1. amorphous 5:1:6 indium-gallium-zinc oxide, In atom (bonded to 6 O; 3.94 Å from the defect) at an O vacancy holding one H (charge -1; as H on metal; the missing O was bonded to 4 Zn; nearest metals Zn at 1.8 Å, Zn at 1.9 Å, Zn at 2.1 Å, Zn at 2.1 Å and Ga at 3.5 Å): HSE06 on r2SCAN geometries (remark: such values missed their lab check, which had only other elements; a learned potential made the glass; it may ionize in a larger cell; metals trap two of the electrons, and in HSE06 such forms are almost never as stable as charge +1) C_Q (e²qQ/h) of ¹¹⁵In 153 MHz
2. amorphous 4:2:3 indium-gallium-zinc oxide, In atom (bonded to 5 O; to 6 O without the defect; 2.45 Å from the defect) at an O vacancy (charge 0; the missing O was bonded to 1 In, 1 Ga and 1 Zn; nearest metals Ga at 1.7 Å, Zn at 1.9 Å, In at 2.4 Å, Zn at 3.0 Å and Zn at 3.5 Å): HSE06 on r2SCAN geometries (remark: such values missed their lab check, which had only other elements; a learned potential made the glass) C_Q (e²qQ/h) of ¹¹⁵In -168 MHz
3. amorphous 3:2:1 indium-gallium-zinc oxide, In atom (bonded to 6 O; 3.90 Å from the defect) at interstitial H (charge -1; as H on metal; nearest metals In at 1.8 Å, In at 2.2 Å, Zn at 2.8 Å, In at 3.2 Å and Ga at 3.4 Å): r²SCAN (remark: such values missed their lab check, which had only other elements; a learned potential made the glass; usually not the lowest form at this charge) C_Q (e²qQ/h) of ¹¹⁵In 350 MHz, η_Q 0.81
4. a-In-Zn-O (cation ratio In:Zn = 5:1), In atom (bonded to 6 O; 3.89 Å from the defect) at interstitial H (charge -1; as H on metal; nearest metals In at 1.8 Å, In at 2.3 Å, In at 2.5 Å, In at 3.1 Å and In at 3.1 Å): HSE06 on r2SCAN geometries (remark: such values missed their lab check, which had only other elements; a learned potential made the glass; usually not the lowest form at this charge; includes a lasting rearrangement of the glass) C_Q (e²qQ/h) of ¹¹⁵In -240 MHz
5. amorphous In-Ga-Zn oxide (In:Ga:Zn = 3:1:1), In atom (bonded to 4 O; to 5 O without the defect; 2.41 Å from the defect) at an O vacancy with one H 2.2 Å away (charge -1; as H on metal; the missing O was bonded to 2 In and 1 Zn; the metals nearest to the vacant site are In at 1.6 Å, Zn at 1.7 Å, In at 2.4 Å, Ga at 3.3 Å and In at 3.5 Å): LAK on r2SCAN geometries (remark: such values missed their lab check, which had only other elements; a learned potential made the glass; it may ionize in a larger cell; metals trap two of the electrons, and in HSE06 such forms are almost never as stable as charge +1) C_Q (e²qQ/h) of ¹¹⁵In 357 MHz
6. a-In-Zn-O (cation ratio In:Zn = 2:1), In atom (bonded to 6 O; 2.67 Å from the defect) at interstitial H (charge +1; as a hydroxyl; nearest metals Zn at 2.4 Å, In at 2.6 Å, In at 2.7 Å, In at 2.7 Å and Zn at 3.0 Å): HSE06 on r2SCAN geometries (remark: such values missed their lab check, which had only other elements; a learned potential made the glass; includes a lasting rearrangement of the glass) C_Q (e²qQ/h) of ¹¹⁵In -137 MHz
7. amorphous 2:1:3 indium-gallium-zinc oxide, In atom (with a share of the trapped electrons; neighbours O at 2.05, 2.18, 2.50 and 2.50 Å; nearest metal In at 2.72 Å; 1.36 Å from the defect) at an O vacancy holding one H (charge -1; as H on metal; the missing O was bonded to 2 In and 2 Zn; nearest metals In at 1.4 Å, In at 2.3 Å, Zn at 2.4 Å, Zn at 3.1 Å and Zn at 3.1 Å): HSE06 on r2SCAN geometries (remark: such values missed their lab check, which had only other elements; a learned potential made the glass; it may ionize in a larger cell; metals trap two of the electrons, and in HSE06 such forms are almost never as stable as charge +1) C_Q (e²qQ/h) of ¹¹⁵In -432 MHz, η_Q 0.84
8. amorphous In-Zn oxide (In:Zn = 1:2), In atom (bonded to 6 O; 3.84 Å from the defect) at an O vacancy (charge 0; the missing O was bonded to 2 In and 2 Zn; nearest metals Zn at 2.1 Å, Zn at 2.2 Å, In at 2.3 Å, In at 2.6 Å and Zn at 3.3 Å): HSE06 on r2SCAN geometries (remark: such values missed their lab check, which had only other elements; a learned potential made the glass) C_Q (e²qQ/h) of ¹¹⁵In 141 MHz
9. amorphous In-Ga-Zn oxide (In:Ga:Zn = 10:1:1), In atom (bonded to 6 O; 3.50 Å from the defect) at interstitial H (charge -1; as a hydroxyl; nearest metals Ga at 2.7 Å, Zn at 2.7 Å, In at 2.8 Å, In at 3.0 Å and In at 3.2 Å): LAK on r2SCAN geometries (remark: such values missed their lab check, which had only other elements; a learned potential made the glass; it may ionize in a larger cell; metals trap two of the electrons, and in HSE06 such forms are almost never as stable as charge +1; includes a lasting rearrangement of the glass) C_Q (e²qQ/h) of ¹¹⁵In -209 MHz
10. a-In-Ga-O (cation ratio In:Ga = 1:1), In atom (bonded to 5 O; 3.69 Å from the defect) at interstitial H (charge -1; as H on metal; nearest metals Ga at 1.8 Å, In at 1.9 Å, In at 3.0 Å, In at 3.6 Å and In at 3.7 Å): LAK on r2SCAN geometries (remark: such values missed their lab check, which had only other elements; a learned potential made the glass; usually not the lowest form at this charge; includes a lasting rearrangement of the glass) C_Q (e²qQ/h) of ¹¹⁵In 241 MHz
11. amorphous InGaZnO4 (cooled at 3 K/ps), In atom (bonded to 5 O; 3.16 Å from the defect) at an O vacancy (charge +2; the missing O was bonded to 1 In and 1 Ga; nearest metals In at 2.3 Å, Zn at 2.9 Å, Ga at 3.1 Å, In at 3.2 Å and In at 3.3 Å): HSE06 on r2SCAN geometries (remark: such values missed their lab check, which had only other elements; a learned potential made the glass; includes a lasting rearrangement of the glass) C_Q (e²qQ/h) of ¹¹⁵In 245 MHz
12. amorphous 4:1:1 indium-gallium-zinc oxide, In atom (bonded to 5 O; to 6 O without the defect; 2.16 Å from the defect) at an O vacancy holding one H (charge -1; as H on metal; the missing O was bonded to 2 In, 1 Ga and 1 Zn; nearest metals Zn at 2.0 Å, In at 2.2 Å, In at 2.3 Å, Ga at 2.5 Å and Ga at 3.3 Å): r²SCAN (remark: such values missed their lab check, which had only other elements; a learned potential made the glass; it may ionize in a larger cell; metals trap two of the electrons, and in HSE06 such forms are almost never as stable as charge +1) C_Q (e²qQ/h) of ¹¹⁵In -106 MHz, η_Q 0.81